Computed values

GaP3N6 (P1) was studied in HISS, where its calculated HISS band gap equals 6.05 eV and its calculated HISS minimum direct gap minus fundamental gap equals 0.09 eV.